Calculated properties

Within r²SCAN, Na5Tb4Si4O16F [I-4] (at 300 K) is found to have a lattice thermal conductivity along the a axis of 1.5 W/m·K, a b-direction phonon thermal conductivity kph of 1.5 W/m·K and a lattice thermal conductivity κl in the c direction of 2.1 W/m·K.
moganite (SiO₂) was studied in r²SCAN, where its maximum polar-mode LO frequency ωLO equals 1255 cm⁻¹.
Within r2SCAN + spin-orbit coupling, holes in GaGeTe [R-3m] (remark: The undoped crystal's own electrons and holes change the coefficient by 10 μV/K or more up to 10¹⁸ per cm³ at 600 K and up to 10¹⁹ at 900 K, and the second set's often at heavier doping and lower temperature too. Those values, of which some even have their sign reversed, hang on the gap, and on giving electrons and holes the same relaxation time. r2SCAN usually makes a gap too narrow. HSE06 gives these bands a gap of 0.80 eV) is found to have a S at carrier concentration 1e+18 cm⁻³ and T = 600 K of 362 uV/K, a S at carrier concentration 1e+19 cm⁻³ and T = 600 K of 242 uV/K and a S at carrier concentration 1e+20 cm⁻³ and T = 600 K of 95 uV/K.
Within r2SCAN+rVV10, monoclinic B2 Ba2 S6 Sr1 [C2/m, monoclinic] is found to have a cV(298 K) of 0.401 J/(g K).
triclinic C₁₈H₂₀MnN₄O₈ [P1̄, triclinic] was studied in r2SCAN+rVV10 and HSE06, where its ν of the strongest IR band equals 2209 cm⁻¹, its IR intensity of the most intense mode equals 3544 km/mol, its total infrared intensity equals 18601 km/mol and its maximum polar-mode LO frequency ωLO equals 3423 cm⁻¹.
hexagonal Ga1 N3 Sr3 [P6₃/m, hexagonal] was studied in r²SCAN, where its ν of the strongest IR band equals 379 cm⁻¹, its IR intensity of the most intense mode equals 2531 km/mol, its total infrared intensity equals 5767 km/mol and its maximum polar-mode LO frequency ωLO equals 615 cm⁻¹.
Holes in tetragonal Sn1 Te4 Zn2 [P4̄2m, tetragonal] was studied in r2SCAN + spin-orbit coupling (remark: The undoped crystal's own electrons and holes change the coefficient by 10 μV/K or more up to 10¹⁹ per cm³ at 300 K, up to 10²⁰ at 600 K and up to 10²⁰ at 900 K, and the second set's often at heavier doping and lower temperature too. Those values, of which some even have their sign reversed, hang on the gap, and on giving electrons and holes the same relaxation time. r2SCAN usually makes a gap too narrow. HSE06 gives these bands a gap of 0.19 eV), where its (S²σ/τ)_max at room temperature subject to abs(S) ≥ 100 μV/K equals 5.1 ×10¹⁰ W/(m K² s) and its (S²σ/τ)_max at T = 600 K subject to abs(S) ≥ 100 μV/K equals 21 ×10¹⁰ W/(m K² s).
Within r2SCAN + spin-orbit coupling, tetragonal Ag2 Hg1 Se4 Si1 [I4̄2m, tetragonal] (remark: The undoped crystal's own electrons and holes change the coefficient by 10 μV/K or more up to 10¹⁹ per cm³ at 600 K and up to 10²⁰ at 900 K, and the second set's often at heavier doping and lower temperature too. Those values, of which some even have their sign reversed, hang on the gap, and on giving electrons and holes the same relaxation time. r2SCAN usually makes a gap too narrow. HSE06 gives these bands a gap of 0.94 eV) is found to have an intrinsic conductivity per unit relaxation time (σ/τ) at room temperature of 0.0032 ×10¹⁸ per Ω m s, an intrinsic conductivity per unit relaxation time (σ/τ) at T = 600 K of 0.21 ×10¹⁸ per Ω m s and an intrinsic conductivity per unit relaxation time (σ/τ) at T = 900 K of 1.0 ×10¹⁸ per Ω m s.
Within r²SCAN, cubic Nb3 Sb2 Te5 [I4̄3m, cubic] is found to have a maximum polar-mode LO frequency ωLO of 232 cm⁻¹.
PdRhO₂ delafossite was studied in r²SCAN (remark: may be too low, without LO-TO splitting), where its highest phonon frequency ω_max equals 677 cm⁻¹.
LiBaZr2F11 [I4/m] was studied in r²SCAN, where its ν of the strongest IR band equals 231 cm⁻¹, its IR intensity of the most intense mode equals 914 km/mol, its total infrared intensity equals 5182 km/mol and its maximum polar-mode LO frequency ωLO equals 619 cm⁻¹.
hexagonal O3 S4 Sr3 V2 [P6₃, hexagonal] was studied in r2SCAN+U and HSE06, where its high-frequency dielectric constant ε∞ equals 4.67, its ionic contribution to the dielectric constant equals 8.78, its index of refraction (n) equals 2.16, its optical birefringence equals 0.319, its sub-bandgap reflectance equals 0.135 and its high-frequency polarizability α∞ equals 31.5 Å³ per formula unit.
Within r²SCAN, L12 Ag₃In is found to have a superconducting transition temperature for μ* = 0.10 of 0.18 K and a superconducting transition temperature for μ* = 0.16 of 0.00 K.
N-type conduction in CrVO4-type InPO₄ was studied in r2SCAN + spin-orbit coupling, where its (S²σ/τ)_max at room temperature equals 2.6 ×10¹⁰ W/(m K² s), its (S²σ/τ)_max at T = 600 K equals 7.1 ×10¹⁰ W/(m K² s) and its (S²σ/τ)_max at T = 900 K equals 13 ×10¹⁰ W/(m K² s).
Holes in kesterite AgCuZnSnSe₄ was studied in HSE06 + spin-orbit coupling, where its (S²σ/τ)_max at room temperature equals 10 ×10¹⁰ W/(m K² s), its (S²σ/τ)_max at T = 600 K equals 35 ×10¹⁰ W/(m K² s) and its (S²σ/τ)_max at T = 900 K equals 61 ×10¹⁰ W/(m K² s).
TmAl3(BO3)4 [R32] was studied in r²SCAN (remark: without LO-TO splitting), where its highest-frequency Γ mode without LO–TO splitting equals 1345 cm⁻¹.
Within r2SCAN+rVV10, monoclinic N1 S1 Sn1 [P2₁/c, monoclinic] (remark: has imaginary modes; without LO-TO splitting) is found to have a highest-frequency Γ mode without LO–TO splitting of 2375 cm⁻¹.
Within GGA-PBEsol, tetragonal Al8 Fe4 Sc1 [I4/mmm, tetragonal] is found to have a current-weighted MFP at room temperature of 10 nm and a transport spin polarization P (majority minus minority) of 30 %.
Within r²SCAN, rhombohedral Ga3 O7 P1 [R3m, rhombohedral] (temperature: 300 K) is found to have a median heat-carrier MFP of 34 nm, a median vg of heat-carrying phonons of 3.4 km/s and a median relaxation time τ of the heat carriers of 10 ps.
CaSb2S4 [C2] was studied in r2SCAN+rVV10 and r2SCAN, where its ν of the strongest IR band equals 209 cm⁻¹, its IR intensity of the most intense mode equals 406 km/mol, its total infrared intensity equals 3877 km/mol and its maximum polar-mode LO frequency ωLO equals 361 cm⁻¹.
Within HSE06 + spin-orbit coupling, electrons in HfTiS4 [P2/m] is found to have a S at carrier concentration 1e+18 cm⁻³ and T = 900 K of -572 uV/K, a S at carrier concentration 1e+19 cm⁻³ and T = 900 K of -553 uV/K, a S at carrier concentration 1e+20 cm⁻³ and T = 900 K of -360 uV/K and a S at carrier concentration 1e+21 cm⁻³ and T = 900 K of -178 uV/K.
tetragonal Al1 P1 Se4 [P4̄2c, tetragonal] (temperature: 300 K) was studied in r2SCAN+rVV10, where its κL ∥ a (within one 100 nm grain) equals 2.2 W/m·K, its grain-interior phonon thermal conductivity parallel to b at 100 nm grain size equals 2.2 W/m·K and its single-grain lattice thermal conductivity κl (c axis, 100 nm grain) equals 0.45 W/m·K.
SrAg2Te2 [P-3m1] was studied in r2SCAN+rVV10 (remark: without LO-TO splitting), where its highest-frequency Γ mode without LO–TO splitting equals 133 cm⁻¹.
Within r²SCAN, LiScP2O7 [P21] (remark: signs depend on the cell's orientation) is found to have a r41 of -0.38 pm/V and a r12 of -0.31 pm/V.